DFT results

Task: estimate the r2SCAN+rVV10 result for SiMe2(NMe2)2 adsorbed on amorphous SiO2 with 4.1 OH per nm² (coverage 0.69 per nm², intact) (remark: one small patch, and a learned potential made the glass; the surface is metastable, as it has a lower form).
Answer: surface deformation energy 0.32 eV, adsorbate distortion energy 0.19 eV, adsorbate-surface interaction energy relative to the deformed fragments -1.81 eV and non-local dispersion part of the adsorption energy -0.41 eV

Task: estimate the r2SCAN+rVV10 result for HCOOH adsorbed on Si(100)-(2×1), with one NH2 and one H on each dimer, and every NH2 on the same side of the row (coverage 0.85 per nm², intact) (remark: at best metastable, as a reacted form is lower in r2SCAN+rVV10).
Answer: surface deformation energy 0.12 eV, adsorbate distortion energy 0.12 eV, adsorbate-surface interaction energy relative to the deformed fragments -0.92 eV, non-local dispersion part of the adsorption energy -0.14 eV, change in vibrational zero-point energy (ZPE) due to adsorption 0.01 eV and harmonic wavenumber of the highest-frequency adsorbate mode 2986 cm⁻¹

Task: estimate the r2SCAN+rVV10 result for W(CO)6 precursor or reactant on an unpassivated monoclinic HfO2(-111) surface (coverage 0.76 per nm², intact).
Answer: surface deformation energy 1.67 eV, adsorbate distortion energy 2.27 eV, adsorbate-surface interaction energy relative to the deformed fragments -5.46 eV and non-local dispersion part of the adsorption energy -0.66 eV

Q: What does r2SCAN+rVV10 give for Hf(NEtMe)4 adsorbed on amorphous Si3N4 with 4.3 NH2 and 4.3 NH per nm² (coverage 0.43 per nm², intact) (remark: partly dissociated, with a bond stretched by over 18%; one small patch, and a learned potential made the glass; the surface is metastable, as it has a lower form; a bond of the surface opens)?
A: The surface deformation energy is 2.83 eV, the adsorbate distortion energy is 1.98 eV, the adsorbate-surface interaction energy relative to the deformed fragments is -6.21 eV and the non-local dispersion part of the adsorption energy is -0.95 eV.